First-principles data

crystal; system; functional; remark; stable charge state at the VBM of amorphous InGa3Zn2O8 [e]; most stable charge state when EF lies at the CBM of a-InGa3Zn2O8 [e]
interstitial O near the interface of amorphous HfO2 on amorphous InGa3Zn2O8; 0.1 Å into the amorphous HfO2 from interface 2, bonded to 1 In + 2 O at charge +2, bonded to 2 Ga + 1 In + 1 Zn at charge -2; HISS; "one site in one model; shallow levels aren't counted; the defect moves or rebonds away from this site; its depth differs with its charge"; 2; -2